With r2SCAN+rVV10, we obtain for ZrCl4 precursor or reactant on an unpassivated monoclinic HfO2(-111) surface (not dissociated, surface concentration 0.76E14 cm-2) (remark: partly dissociated, with a bond stretched by over 18%) a shortest bond from adsorbate Cl to surface Hf of 2.73 Å, a shortest bond from adsorbate Zr to surface O of 1.99 Å and a largest change in Zr-Cl bond length on adsorption of 0.502 Å.

With PBEsol, we obtain for a 5-atom silver nucleus on the clean InP(110) surface (lowest total energy among the structures sampled, no cluster-surface reaction) (remark: the same calculation in r2SCAN+rVV10 missed its lab check; an atom lies within the surface; may include a change of the surface itself; rests on an intact structure that is metastable against reacting with the surface; the flat form isn't level) an energy to detach one atom as an isolated adatom of 0.01 eV.

Calculations on the band of the Si-Cl stretch of Cl bonded to Si (one mode per cell) at the reacting site before the step H(g) + Cl* → HCl(g) (at a surface Si atom) on Si(110) with a chemisorbed chlorine overlayer (A_cell = 1.3 nm²) with rev-vdW-DF2 yield a mean length of the stretching bonds of 2.062 Å.

With HSE06 on r2SCAN geometries, we obtain for a Zn atom (neighbours O at 1.81, 1.83 and 2.02 Å; nearest metal Ga at 3.02 Å; 2.45 Å from the defect) at an O vacancy (charge +1; the missing O was bonded to 1 Ga and 3 Zn; nearest metals Ga at 1.8 Å, Zn at 2.5 Å, Zn at 2.5 Å, Zn at 2.7 Å and Zn at 3.7 Å) in amorphous InGaZnO4 with a low mass density of 5.24 g cm⁻³ (remark: a learned potential made the glass; this form is never the stable one in HSE06) a net s spin on the atom (in its PAW sphere) of 0.000 electrons, a net p spin on the atom (in its PAW sphere) of 0.005 electrons and a net d spin on the atom (in its PAW sphere) of 0.008 electrons.

Calculations on the reaction Mo(N(CH3)2)4* → Mo(N(CH3)2)3* + N(CH3)2* on Mo(110) precovered with 11.4 O per nm² (lateral cell area: 1.75 nm²) with RPBE//rev-vdW-DF2 (remark: the layer has a lower arrangement that the search missed; the saddle has no imaginary mode on a rigid slab; the layer rearranges into a higher form than its reference, and a lower one may exist; getting through the layer probably has a higher barrier) yield an energy of the transition state relative to the gas-phase reactant of 1.77 eV.

Calculations on the etch step (*N)2(*NH)SiF + HF(g) + H2O(g) → (*N)(*NH)SiF2 + *NH + H2O(g) (HF breaking the Si-N back bond (to *N), with H2O as the proton's relay) on β-Si3N4 (0001) slab with 6.0 surface OH and 6.0 surface NH per square nanometer (A = 1.50 nm² per surface cell) with ωB97M-V//r2SCAN+rVV10 with a CCSD(T) cluster correction (remark: not checked against measurements; the surface is metastable, as it has a lower form) yield a co-adsorption energy of both molecules before reaction (negative if bound) of -1.01 eV, a reaction energy (from the separated reactants to the separated products) of 0.00 eV and a reaction energy (from the separated reactants to the adsorbed products, before desorption) of -0.51 eV.

Calculations on a vacancy–Sn defect pair (V_Ga–Sn_Ga) in gallium nitride GaN (charge -1, spin 1/2, about C1 symmetry, nucleus: Ga with 4 N at 1.92 to 1.95 Å, 1.93 Å from the atom with the most spin) with PBEsol on HSE06 geometries (remark: the isotropic part lacks core polarization) yield an isotropic ⁶⁹Ga hyperfine coupling a of -74.9 MHz and an axial ⁶⁹Ga hyperfine coupling b (A∥ = a + 2b) of 2.88 MHz.

Calculations on the reaction cyclo[CH2CH2CHCHCH]* → CpH* + H* on Si-terminated tetragonal MoSi2(112) with harmonic transition-state theory on optB88-vdW//rev-vdW-DF2 (remark: the same calculation in rev-vdW-DF2 missed its lab check on barriers) yield a log10 of the backward rate constant in s⁻¹ (300 °C, per site at unit coverages) of 3.2.

With HSE06 on r2SCAN geometries, we obtain for a Ga atom (neighbours O at 1.85, 1.85, 1.89 and 1.91 Å; nearest metal Ga at 2.99 Å; 4.38 Å from the defect) at an O vacancy (charge +1; the missing O was bonded to 3 Ga; nearest metals Ga at 1.8 Å, Ga at 1.9 Å, Ga at 2.6 Å, Ga at 3.1 Å and Ga at 3.5 Å) in amorphous Ga2O3 (remark: not checked against measurements; a learned potential made the glass; this method's Ga and In couplings were 30 to 70% too small in two measured radicals; the isotropic part lacks core polarization; this form is never the stable one in HSE06) an isotropic ⁶⁹Ga hyperfine coupling of 77.0 MHz, a principal ⁶⁹Ga hyperfine value (smallest in size) of 73.3 MHz, a principal ⁶⁹Ga hyperfine value (middle in size) of 73.8 MHz and a principal ⁶⁹Ga hyperfine value (largest in size) of 83.9 MHz.

Calculations on the helium–palladium neutral-atom pair in isolation (positive sign corresponds to δ+ on Pd, lowest electronic state obtained) with scalar-relativistic r2SCAN yield a dipole moment (0.3 Å apart) of 1.24 D, a dipole moment (0.35 Å apart) of 1.39 D, a dipole moment (0.4 Å apart) of 1.53 D, a dipole moment (0.45 Å apart) of 1.65 D, a dipole moment (0.5 Å apart) of 1.76 D and a dipole moment (0.6 Å apart) of 1.91 D.

With r2SCAN, we obtain for an In atom (bonded to 6 O at 2.08 to 2.31 Å) in amorphous In-Zn-O with In:Zn = 5:1 (defect-free, melt-quenched sample 2) (remark: such values missed their lab check, which had only other elements; a learned potential made the glass) a quadrupole coupling C_Q of ¹¹⁵In of -286 MHz and a field-gradient asymmetry η of 0.23.

With r2SCAN, we obtain for InAs (F-43m) with Zn on 3.7% of the In sites (6.6×10²⁰ cm⁻³) (periodic array of neutral dopants, at the undoped r2SCAN+rVV10 lattice, no spin-orbit coupling) (remark: not checked against measurements) a shift of the valence band edge on doping (aligned at the host's cores) of 0.055 eV, a spectral weight kept by the valence band edge of 99 %, a share of the valence band edge on Zn of 1.5 %, a shift of the conduction band edge on doping (aligned at the host's cores) of 0.060 eV, a spectral weight kept by the conduction band edge of 100 % and a share of the conduction band edge on Zn of 1.4 %.

With RPBE//rev-vdW-DF2, we obtain for SiH2Cl2 adsorbed on Ni/Si-terminated NiSi(111) precovered with 1.9 acac per nm² (1.54 nm² cell, acac: acetylacetonate) (remark: the same calculation in rev-vdW-DF2 missed its lab check on clean surfaces; the clean surface's cell may differ in width; it binds differently on the clean surface) a change in adsorption energy from the clean surface (positive if weaker) of 0.34 eV.

Calculations on a free-standing (100) film of 6 cation layers cut from non-polar orthorhombic (Pbcn) ZrO2 (indexed on a 5.0 × 5.6 × 5.2 Å cell, at +1.5% biaxial strain, bare) with one-shot HSE06 on r2SCAN+rVV10 orbitals and geometries (remark: not checked against measurements) yield an energy of the equally strained crystal that it was cut from relative to the bulk monoclinic (P21/c) phase without strain of 100.9 meV per cation.

Calculations on Ru (P6_3/mmc) (under uniaxial compression along [10-10], all other stress components relaxed) with RPBE (remark: not checked against measurements; in r2SCAN an instability sets in before the peak) yield an ideal compressive strength (first peak of the true stress) of 60.4 GPa and an engineering compressive strain at the peak stress of 12 %.

Calculations on an O atom (bonded to 3 In and 1 Zn; 2.81 Å from the defect) at an O vacancy holding one H (charge -1; as H on metal; the missing O was bonded to 3 In and 1 Zn; nearest metals Zn at 1.6 Å, In at 2.1 Å, In at 2.2 Å, In at 3.6 Å and In at 3.7 Å) in amorphous In-Ga-Zn oxide (In:Ga:Zn = 4:1:1) with r2SCAN (remark: not checked against measurements; a learned potential made the glass; it may ionize in a larger cell; metals trap two of the electrons, and in HSE06 such forms are almost never as stable as charge +1; includes a lasting rearrangement of the glass; without the cell's charged background, about 0.2 eV higher per unit of positive charge; with the core hole its sign may differ) yield an initial-state O 1s binding-energy shift (relative to its element's mean in the defect-free film) of -0.15 eV and an initial-state O 1s binding-energy shift (relative to the same atom without the defect) of 0.03 eV.